| Crystal | Symmetry | System | Method | Remark | Result |
|---|---|---|---|---|---|
| the gas-phase dissociative electron attachment e⁻ + Sr(OH) → Sr + OH⁻ | - | - | CCSD(T)//ωB97X-D3(BJ) | not checked against measurements | thermochemical threshold E_th(0 K) 2.25 eV |
| hafnium zirconate | Pc, No. 7 | platinum incorporated on the hafnium sublattice (Pt(Hf)), net spin 0 μB at charge 0 and 1 μB at charge -1 | HISS | the host also self-traps holes; such values missed their lab check | vertical optical emission energy, defect to valence band, charge -1 before capture 1.65 eV; vertical optical transition energy for hole ionization at q = 0 5.44 eV |
| iridium dioxide | P4_2/mnm, No. 136 | Al solute, rich limits set by the pure elements or spontaneous vacancies, ignoring other compounds | RPBE on r²SCAN geometries | the same calculation in r2SCAN missed its lab check | equilibrium E_a for Ir-vacancy-assisted diffusion from the ground-state site, Ir-rich 6.32 eV; activation energy for Ir-vacancy-mediated diffusion at equilibrium under O-rich conditions, referenced to the most stable site 4.49 eV |
| aqueous cleavage of the Sn-O bond of Sn(OH)3-OGa(OH)2(H2O) (a cluster model of an oxide of In, Ga, Zn or Sn, such as IGZO or ITO) by HF | - | 3 further explicit waters, etchant at 1 mol/L, a path on which the metal first binds the new group | LC-ωPBE-D3(BJ)/SMD//B3LYP-D4 | this method missed its lab check; the change with temperature is unreliable; the metal has fewer neighbors than in many solids, so may react far more easily than its film; the metal may hold too few waters; ωB97M-V's barriers on metals are below measured ones; forms with a further bridge, which can be much lower, were left out | log10 of the Eyring rate constant per bond (s⁻¹) at 80 °C and 1 M etchant 4.5 |
| the gas-phase reaction AlMe3(NMe3) → AlMe3 + NMe3 | - | - | ωB97M-V//PBE0-D3(BJ) | this method missed its lab check | BDE_298 116.6 kJ/mol; Gibbs energy change on reaction at 298 K and 1 bar 63 kJ/mol; Gibbs energy change on reaction at 500 K and 1 bar 29 kJ/mol; Gibbs energy change on reaction at 700 K and 1 bar -4 kJ/mol |
| the gas-phase dissociation BHEt2⁺ → BEt2⁺ + H | - | - | ωB97M-V//ωB97X-D3(BJ) | not checked against measurements | D(0 K) 0.63 eV |
| clean (100) surface of TiN | - | Hf atom (in Cl3Hf; bonded to 3 Cl, and to N of the surface) of the adsorbed product of the step HfCl4 → HfCl3* + Cl*, coverage 0.86 per nm² | RPBE ΔSCF on r²SCAN+rVV10 geometries | its lab check passed, but had no case like this; the program warned about the relaxation's electronic state; its calibration, in a metal, may not carry over; the product may have lower forms; less sure for a transition metal in a compound | Hf 4f7/2 core-electron binding energy (CEBE) from E_F on a scale anchored to one measured line 15.79 eV |
| amorphous SiO2 with 4.1 OH per nm² | - | C atom (in C3H7ClSi; bonded to 2 H, C and Si) of the adsorbed product of the step O-H* + O-Si(nPr)Cl2* → (O)2Si(nPr)Cl* + HCl (earlier: Si(nPr)Cl3 binds at O-H and loses Cl as HCl), coverage 0.69 per nm² | r²SCAN ΔSCF on r²SCAN+rVV10 geometries | not checked against measurements; one small patch, and a learned potential made the glass; the surface is metastable, as it has a lower form; the product may have lower forms | core-level C 1s binding-energy shift (relative to C bonded to 2 H, C and Si in gaseous Si(nPr)Cl3) -0.40 eV; initial-state part of the C 1s shift (relative to C bonded to 2 H, C and Si in gaseous Si(nPr)Cl3) 0.05 eV; final-state (screening) part of the C 1s shift (relative to C bonded to 2 H, C and Si in gaseous Si(nPr)Cl3) -0.45 eV |
| cubic yttrium(III) oxide | Ia-3, No. 206 | carbon incorporated on the yttrium sublattice (C(Y)), on the 24d site with 6 O neighbours at a mean 2.28 Å | DD-RSH-CAM | the host's gap may be too wide; this method missed its lab check | (+/-) defect level above the top of the valence band 4.87 eV; (+/-) defect level below the bottom of the conduction band 2.21 eV |
| elemental silicon | Fd-3m, No. 227 | 30° Shockley partial dislocation with an Al interstitial, Burgers vector 1/6⟨112⟩, line along ⟨110⟩, glide plane (111), core structure: glide set, with its core atoms paired along the line, one defect per 15.4 Å of line | r2SCAN meta-GGA | this method missed its lab check | segregation energy to the dislocation with E_F at VBM + 0.14 eV, sign chosen so that positive means attraction 1.16 eV; segregation energy to the dislocation with E_F at VBM + 0.73 eV, sign chosen so that positive means attraction 1.29 eV |
| amorphous InGaZnO4 | - | Zn atom (bonded to 4 O; to 5 O without the defect; 2.30 Å from the defect) at interstitial H (charge +1; as a hydroxyl; nearest metals Zn at 2.3 Å, Zn at 2.4 Å, Zn at 2.5 Å, In at 2.5 Å and In at 2.7 Å) | LAK on r²SCAN geometries | such values missed their lab check; a learned potential made the glass | C_Q(⁶⁷Zn) -21.3 MHz |
| gas-phase dissociation GaEtCl → GaCl + C2H5 | - | - | r²SCAN-D4//ωB97X-D3(BJ) | not checked against measurements | bond cleavage energy at 0 K 0.69 eV |
| the reaction cyclo[CH(SiCl)CHCHCHCH]* → cyclo[CH(Si)CHCHCHCH]* + Cl* on Si/Ti-terminated C54-TiSi2(131) (axes a < b < c) | - | - | rev-vdW-DF2 | the barrier may be too low, as DFT didn't follow the whole path | Cl-Si bond length in the transition state (breaking bond) 2.77 Å; ν_imag of the transition state (magnitude, slab frozen) 53 cm-1; net Bader charge of the adsorbate at the transition state -1.38 e; change in forward activation energy on including zero-point energy -0.02 eV |
| polar orthorhombic (Pca21) ZrO2 with Ca on 3.12% of the cation sites, compensating vacancies on 1.56% of the O sites and uncompensated vacancies on 3.12% of the O sites | - | stress-free, one quasi-random Zr31CaO61 cell | r²SCAN+rVV10 | not checked against measurements | Hill-averaged bulk modulus 201 GPa; G_VRH 96 GPa |
| polar orthorhombic (Pca21) Hf0.5Zr0.5O2 with Ce on 12.5% of the cation sites | - | stress-free, one quasi-random Hf14Zr14Ce4O64 cell, single domain, axis 1 the long one and 3 along the polarization as counted from fluorite | HSE06 hybrid DFT | not checked against measurements | 33 component of the piezoelectric stress tensor e -1.44 C m⁻²; 31 component of the piezoelectric stress tensor e -1.86 C m⁻²; 32 component of the piezoelectric stress tensor e -1.55 C m⁻²; 15 component of the piezoelectric stress tensor e -0.28 C m⁻²; 24 component of the piezoelectric stress tensor e 0.58 C m⁻² |
| wurtzite GaN containing 8.33 at.% lanthanum relative to total cations | - | (0001) film at -3% biaxial strain, one quasi-random Ga44La4N48 cell | DFT (PBEsol) | not checked against measurements | κ_⊥ (static, perpendicular to c, fixed strain) 11.18; ε_∥(0) for E ∥ c at fixed strain 12.84 |
| an antiparallel bilayer of PtS2 sliding from AbC AcB to AbC BaC stacking | - | at -2% biaxial strain, sites lettered from the bottom, anions in capitals | DFT-LDA | not checked against measurements | shear domain wall energy (Frenkel-Kontorova model) 0.964 eV/nm; tensile domain wall energy γ_DW from the Frenkel-Kontorova model 1.660 eV/nm; tensile domain wall width (Frenkel-Kontorova model) 4.64 nm |
| solid Mo(C11H19N2)O2Cl (C11H19N2 has SMILES CC(C)(C)c1cc(C(C)(C)C)[n-]n1) | - | molecular crystal, space group Cc, 4 formula units per primitive cell | r²SCAN-D4//rev-vdW-DF2 | the same calculation in rev-vdW-DF2 missed its lab check on differences between like compounds | energy of sublimation in the static-lattice approximation 105.7 kJ/mol; approximate solid-to-gas enthalpy change at 298 K (static energy change − 2RT) 100.7 kJ/mol; D4 dispersion contribution to the static sublimation energy 64.0 kJ/mol |
| Ta solute at the fcc Rh Σ5 (001) twist boundary | - | 1.38 solute atoms per nm² | RPBE | the same calculation in r2SCAN missed its lab check | strongest-binding-site segregation energy, relative to the most stable site in bulk Rh (negative if bound) -0.17 eV |
| wurtzite AlN with Ga on 16.7% of the cation sites and Lu on 16.7% of the cation sites | - | stress-free, one quasi-random Al32Ga8Lu8N48 cell, single domain | DFT (PBEsol) | not checked against measurements | elastic modulus C11 306 GPa; elastic modulus C12 136 GPa; elastic modulus C13 117 GPa; elastic modulus C33 274 GPa; elastic modulus C44 89 GPa |
| amorphous In-Ga-Zn oxide (In:Ga:Zn = 3:1:2) | - | Ga atom (bonded to 5 O; to 4 O without the defect; 2.94 Å from the defect) at interstitial H (charge +1; as a hydroxyl; nearest metals In at 2.6 Å, In at 2.6 Å, In at 2.7 Å, Ga at 2.8 Å and Ga at 2.9 Å) | HSE06 on r²SCAN geometries | such values missed their lab check; a learned potential made the glass | ⁷¹Ga NMR quadrupolar coupling parameter C_Q -6.1 MHz |
| amorphous In-Zn-O with In:Zn = 5:1 | - | O atom (bonded to 2 In and 1 Zn; 3.30 Å from the defect) at an O vacancy (charge +2; the missing O was bonded to 4 In and 1 Zn; nearest metals Zn at 2.2 Å, In at 2.5 Å, In at 2.6 Å, In at 2.7 Å and In at 2.8 Å) | HSE06 on r²SCAN geometries | such values missed their lab check; a learned potential made the glass | electric quadrupole coupling constant C_Q of the O-17 nucleus 5.08 MHz |
| hydrogenated amorphous silicon nitride (a-SiN:H, 20 at.% H, Si44N62H26 supercell) | - | reaction Si-H + H2S → Si-SH + H2 of one molecule with one Si-H bond, at one 1.47 Å bond picked as typical, with the attacked Si bonded to 1 H and 3 N, and the leaving H to 1 Si, with the molecule beside it, before it reacts | r²SCAN+rVV10 | the glass is a bond-switching model | separation between the Si under attack and the departing H 1.45 Å; interatomic distance from the attacked Si center to the S of the reacting molecule 3.52 Å; separation of the migrating hydrogen from the molecule-derived sulfur 1.35 Å; distance between the leaving H and the transferred H 2.63 Å |
| bare (111)-oriented aluminum surface | - | C atom (bonded to 3 H and C; one of 2 alike) of intact adsorbed ZnEt2, coverage 0.91 per nm² | r²SCAN on r²SCAN+rVV10 geometries | at best metastable, as a reacted form is lower | ground-state partial charge on C from Bader analysis 0.01 e; Bader charge on C in the core-hole state, including the charge of the hole -1.08 e; increase in the adsorbate's Bader electron population with the core hole (an overestimate of the charge transfer) 0.52 |
| one H substituting for O in amorphous In2O3 | - | charge +1, with H bonded to In at 1.90 Å, In at 1.92 Å, In at 2.37 Å, and 2.60 Å from the nearest O | r2SCAN meta-GGA | a learned potential made the glass; this method's wavenumbers just missed their lab check | largest harmonic wavenumber of the hydrogen vibrations 1541 cm-1; q_Bader(H) -0.48 e |
| a-InGaZnO (In:Ga:Zn = 2:2:1) | - | Zn atom (bonded to 4 O; to 3 O without the defect; 2.43 Å from the defect) at interstitial H (charge +1; as a hydroxyl; nearest metals Zn at 2.4 Å, Zn at 2.4 Å, In at 2.7 Å, In at 3.4 Å and Ga at 3.5 Å) | HSE06 on r²SCAN geometries | such values missed their lab check; a learned potential made the glass | C_Q(⁶⁷Zn) -29.7 MHz |
| HfO2 | P21/c | baddeleyite structure, axes a < b < c, β = 100°, in compression along [010], other stresses relaxed | DFT (PBEsol) | - | true compressive stress at 0.8% compression 2.12 GPa; true compressive stress at 2% compression 4.99 GPa; true compressive stress at 4% compression 9.71 GPa; true compressive stress at 6% compression 15.0 GPa; true compressive stress at 8% compression 21.0 GPa |
| amorphous In-Zn-O with In:Zn = 1:1 | - | O atom (bonded to 2 In and 2 Zn; 3.21 Å from the defect) at interstitial H (charge -1; as a hydroxyl; nearest metals Zn at 2.5 Å, Zn at 2.6 Å, Zn at 2.7 Å, In at 2.8 Å and Zn at 3.0 Å) | HSE06 on r²SCAN geometries | such values missed their lab check; a learned potential made the glass; it may ionize in a larger cell; metals trap two of the electrons, and in HSE06 such forms are almost never as stable as charge +1; includes a lasting rearrangement of the glass | electric quadrupole coupling constant C_Q of the O-17 nucleus 3.78 MHz |
| electron-induced heterolytic cleavage SiFClBr2 → SiFBr2⁺ + Cl⁻ in the gas phase | - | - | B2GP-PLYP-D3(BJ)//ωB97X-D3(BJ) | not checked against measurements | thermochemical threshold E_th(0 K) 8.98 eV |
| [In(C6H4O2)(OH)(H2O)3] species in an aqueous medium | - | octahedral, singlet, ligand bound by 2 phenolic O; ligand, in any protonation state: catecholate | ωB97M-V/SMD//B3LYP-D4 with no outer waters | - | HOMO level -7.370 eV; LUMO energy (may be a diffuse state) 0.247 eV; continuum solvation energy -198.8 kJ/mol; dipole moment μ 13.25 D |
| the gas-phase silylation WF6 + SiH4 → W(SiH3)F5 + HF | - | - | ωB97X-D3(BJ) | - | ΔS‡(298 K, 1 bar) relative to separated reactants on the singlet surface -126.1 J/(mol K); vibrational zero-point component of Δ‡H on the singlet PES referenced to the separated reactants 1.3 kJ/mol |
| amorphous Al2O3 on amorphous In3GaZn2O8 | - | O atom (bonded to 1 H at 0.98 Å, 1 Zn at 1.99 Å and 1 In at 2.15 Å; bonded to the added H; 1.5 Å into the amorphous In3GaZn2O8 from the interface) at an O vacancy with added 2 H (charge +4; 2.0 Å into the amorphous In3GaZn2O8 from the interface) in a stack | HSE06 ΔSCF | atoms' shifts narrowly missed their lab check; one small model of the interface; includes a wider rearrangement of the stack; the passivant doesn't stay bonded at the defect | E_B − ⟨E_B⟩ for O 1s (average taken inside the amorphous In3GaZn2O8 without the defect) 2.20 eV |